Simulation summary

Compound; Symmetry; Method; Result
Ti5TaRu4; P4/mmm; DFT-r2SCAN; "states at Fermi level with spin-orbit coupling 0.48 per eV per atom; cohesive energy with spin-orbit coupling 6.18 eV/atom"
Sc2Zr3; R-3m; DFT-r2SCAN; "states at the Fermi level per eV per atom of its element (Sc 3d) 1.03; states at the Fermi level per eV per atom of its element (Zr 4d) 1.28"
Am2SnS5; Pbam; DFT-HSE06; calculated band gap 0.33 eV
ScUCl6; C2/m; r²SCAN+rVV10 shifted to the HSE06 gap; "refractive index at long wavelengths 1.93; electronic permittivity 3.71; refractive index at 589 nm 2.48; birefringence at long wavelengths 0.184; birefringence at 589 nm 0.870; onset of direct absorption at 1 per μm 2.00 eV"
NiTe4O12; P1; r²SCAN+U; "electron density of states mass 0.88 m_e; effective density of conduction states at 300 K 2.1e+19 per cm³; distance to the next conduction band of its spin 1.77 eV; distance to the conduction bottom of the other spin 0.02 eV; hole mass 1.7 m_e; hole density of states mass 1.9 m_e"
SrYCuTe2S; Cmcm; r²SCAN+rVV10; "nearest neighbours (Cu–S) 2.42 Å; nearest neighbours (Cu–Te) 2.63 Å; nearest neighbours (Y–S) 2.78 Å; nearest neighbours (Sr–S) 3.06 Å"
Pd2Pt2Cu5; P-1; DFT-r2SCAN; "field gradient Vzz (Pd) 1.61 ×10²¹ V/m²; field gradient's asymmetry (Pd) 0.48; quadrupole coupling size (Pd) 25.7 MHz; highest NQR line (Pd) 7.40 MHz"
Ra2Eu(BO3)2; C2/m; DFT-r2SCAN; "electrons per atom (filled shells, O 2p) 5.0; band centre from the Fermi level (filled shells, O 2p) -6.27 eV"